Calculated properties

## loss of one H atom from adsorbed CH3NH to the Ni(111) surface, leaving CH2NH* and H*
optB88-vdW//rev-vdW-DF2 results
remark: the same calculation in rev-vdW-DF2 missed its lab check
intrinsic activation energy of the surface step, from the adsorbed reactant: 0.79 eV

## α-cristobalite SiO2(101) with 4.9 single silanols per nm², band of the Hf-H stretch of HfH bonded to five C, N and O (one mode per cell) at the reacting site after the step O-Hf(C5H5)(NMe2)2* → O-HfH(C5H5)(NMe2)* + MeN=CH2 (earlier: HfCp(NMe2)3 binds at O-H and loses NMe2 as HNMe2), 1.6 nm² cell
rev-vdW-DF2 results
remark: the product may have lower forms
average length of the stretching bonds: 1.905 Å

## diamond cubic Si in Fd-3m, cubic, indium–vacancy defect pair (In_{Si}–V_{Si}), net spin 0 μB at charge +1 and 1 μB at charge 0
HSE06 results
remark: it has rearranged away from the named sites
ε(0/1+) − E_v: 0.36 eV
donor ionization energy (0/1+): 0.78 eV

## the gas-phase dissociative ionization e⁻ + B(tBu)Cl2 → B(tBu)Cl + Cl⁺ + 2 e⁻
r2SCAN-D4//ωB97X-D3(BJ) results
remark: not checked against measurements
0 K thermochemical limit for the reaction: 18.11 eV